Formula, Space group, Case, Theory, Remark, Result
Al2BPAs2, "P3m1, no. 156", -, DFT (PBEsol), -, lowest optical phonon at the zone centre (negative if imaginary) 60.77 cm⁻¹
PtB, "I4/mmm, no. 139", "(100) surface plane, 3.8 Å film", DFT (PBEsol), doubtful, density of states within about 0.2 eV of the Fermi level 0.471 states/eV per atom
Li3CeSb2, "P-3m1, no. 164", -, LDA+U, -, net magnetic moment 0.17 μB/atom
Ta2WN3, "P31m, no. 157", "Mo dopant on a Ta site, 1 in 12", DFT (PBEsol), "doubtful: the cells may differ in a second way, such as a distortion that only some of them made, so their differences needn't come from the stated change", density of states within about 0.4 eV of the Fermi level 0.415 states/eV per atom